Calculated properties

Calculations on ZrCl4 adsorbed on a full inhibitor layer of (dimethylamino)trimethylsilane (bound by SiMe3(NMe2) + H* → SiC3H9* + C2H7N; 2.5 per nm²), less one molecule per cell, on a-HfO2 (6.7 OH/nm²) (1.19 nm² cell) with ωB97M-V//r²SCAN+rVV10 (remark: not checked against measurements; one patch of a glass that a learned potential made) yield a molecular adsorption energy (negative if bound) of -2.44 eV.
Calculations on HfCl4 adsorbed on a full inhibitor layer of 1-hexene (bound by BuCHCH2 → C6H11* + ½ H2; 4.4 per nm²) on bare Ru(0001) (1.57 nm² cell) with rev-vdW-DF2//r²SCAN+rVV10 (remark: not checked against measurements) yield a molecular adsorption energy (negative if bound) of -0.42 eV.
Calculations on bis(N,N'-diisopropylacetamidinato)manganese adsorbed on amorphous SiO2 with 4.1 OH per nm² (1.45 nm² cell) with rev-vdW-DF2//r²SCAN+rVV10 (remark: not checked against measurements; one patch of a glass that a learned potential made; the slab has a lower form) yield a molecular adsorption energy (negative if bound) of -1.53 eV.
Calculations on RuO4 adsorbed on a full inhibitor layer of octylphosphonic acid (bound by OctPO3H2 → PC8H18O3* + ½ H2; 5.0 per nm²) on clean TiN(100) surface (1.78 nm² cell) with rev-vdW-DF2//r²SCAN+rVV10 (remark: not checked against measurements; its electronic state is in doubt) yield a molecular adsorption energy (negative if bound) of -3.82 eV.
Calculations on bis(ethylcyclopentadienyl)ruthenium adsorbed on a full inhibitor layer of butanethiol (bound by BuSH → C4H9S* + ½ H2; 5.0 per nm²), less one molecule per cell, on Mo(110)-(2×1)-O (0.5 ML, threefold hollow sites) (1.82 nm² cell) with rev-vdW-DF2//r²SCAN+rVV10 (remark: not checked against measurements; a better pose may have been missed; the reference layer relaxed to a lower form) yield a molecular adsorption energy (negative if bound) of -0.57 eV.
Calculations on bis(ethylcyclopentadienyl)ruthenium adsorbed on W(110)-(2×1)-O (0.5 ML, threefold hollow sites) (1.13 nm² cell) with RPBE//r²SCAN+rVV10 (remark: not checked against measurements) yield a molecular adsorption energy (negative if bound) of 0.49 eV.
With rev-vdW-DF2//r²SCAN+rVV10, we obtain for tris(tert-butoxy)(hydroxy)silane adsorbed on a full inhibitor layer of butanethiol (bound by BuSH → C4H9S* + ½ H2; 6.1 per nm²) on bare Cu(111) surface (1.48 nm² cell) (remark: not checked against measurements) a molecular adsorption energy (negative if bound) of -0.52 eV.
Calculations on bis(tert-butylimido)bis(dimethylamido)molybdenum adsorbed on model of the native oxide film on cobalt, wurtzite CoO(0001) with bridging OH at a surface density of 5.7 nm⁻² (1.40 nm² cell) with rev-vdW-DF2//r²SCAN+rVV10 (remark: not checked against measurements; this method nearly closes the oxide's gap) yield a molecular adsorption energy (negative if bound) of -1.42 eV.
Calculations on diethylzinc adsorbed on a full inhibitor layer of aniline (bound by aniline + OH* → C6H6N* + H2O; 4.5 per nm²) on amorphous Al2O3 with 7.2 OH per nm² (1.11 nm² cell) with optB88-vdW//r²SCAN+rVV10 (remark: not checked against measurements; one patch of a glass that a learned potential made; the slab has a lower form) yield a molecular adsorption energy (negative if bound) of -0.59 eV.